Simulation summary

- Ca2FeO4 in Cmce: r²SCAN incompressibility 136 GPa
- Hf$_{3}$AlO in Cmcm, #63: PBEsol incompressibility 158 GPa
- Pb$_{2}$YSbO$_{6}$ in C2/c, #15: r2SCAN+rVV10 incompressibility 126 GPa
- Au3In2Ga in Cmcm: r²SCAN incompressibility 89 GPa
- Ag2BeSiSe4 in I-4: r2SCAN+rVV10 incompressibility 64 GPa
- CoTiO3 in R-3: r2SCAN+U incompressibility 194 GPa
- cuprorivaite (CaCuSi$_{4}$O$_{10}$): r2SCAN+U incompressibility 110 GPa
- CrNi$_{9}$Al$_{2}$ in P4/mmm, #123: r²SCAN incompressibility 201 GPa
- Rb$_{2}$Sn(OH)$_{6}$ in R$\bar{3}$, #148: r2SCAN+rVV10 incompressibility 37 GPa
- Bi$_{2}$NiMnO$_{6}$ in P2$_{1}$/c, #14: r²SCAN incompressibility 157 GPa
- Li$_{2}$SrSiO$_{4}$ in I$\bar{4}$2m, #121: r²SCAN incompressibility 99 GPa
- Hg$_{3}$BeTe$_{4}$ in P$\bar{4}$3m, #215: r2SCAN+rVV10 incompressibility 47 GPa
- KSmMo2O8 in I-4: r²SCAN incompressibility 82 GPa
- Lu$_{2}$Co$_{2}$Zn in Cmmm, #65: r²SCAN incompressibility 81 GPa
- CoMoTeO$_{6}$ in P2$_{1}$2$_{1}$2, #18: r2SCAN+U+rVV10 incompressibility 71 GPa
- Nb$_{2}$WMo in Fm$\bar{3}$m, #225: r²SCAN incompressibility 235 GPa
- KBS$_{2}$ in R$\bar{3}$c, #167: r²SCAN incompressibility 18 GPa
- Co2In3 in C2/m: r²SCAN incompressibility 86 GPa
- Li$_{2}$Mg$_{3}$Si$_{2}$ in R3m, #160: r²SCAN incompressibility 52 GPa
- CaSc$_{2}$S$_{4}$ in Pnma, #62: r²SCAN incompressibility 77 GPa
- In3GaBi4 in P-43m: r2SCAN+rVV10 incompressibility 23 GPa
- Zr2SiSb3 in P21/m: r²SCAN incompressibility 95 GPa
- Lu$_{2}$In in P6$_{3}$/mmc, #194: r²SCAN incompressibility 64 GPa
- Ga$_{3}$BN$_{4}$ in Pmn2$_{1}$, #31: r²SCAN incompressibility 232 GPa